At the r2SCAN (VASP) level, Sb on Ga's site at the intrinsic stacking fault on (111) in GaAs (F-43m) (charge 0) (remark: not checked against measurements) shows a segregation energy at the site closest to the fault plane (negative = bound) of -0.264 eV and a change in the fault energy per 1% of sites (of the Ga sites, estimated for a dilute random solution) of -4.7 mJ/m².
According to PBEsol on r2SCAN geometries, Si_Cu at the unstable stacking fault along the 1/2[1-10] slip path on (110) in cubic copper (Fm-3m) (remark: not checked against measurements) has a segregation energy at the site closest to the fault plane (negative = bound) of -0.239 eV.